Computed values

PBEsol gives the neutral tantalum vacancy in scandium tantalum indium carbide ScTaInC [P-6m2] (32-site supercell, all Δμ = 0 relative to the elemental phases) an E_f of 4.98 eV.
r2SCAN+rVV10 gives nitrogen replacing selenium (site 2 of 2) in Pd2Te2SeS [P3m1] (1 in every 6 substituted) a substitution energy E_sub of 3.81 eV.